Calculated properties

formula & symmetry & case & method & total magnetic moment per cell [μ_B] & largest atomic spin magnetic moment [μ_B] \\
\hline
BaAl2Ti2O8 & P-3 & neutral Ti-on-Al antisite, 26-atom cell & DFT (PBEsol) & 1 & 0.305 \\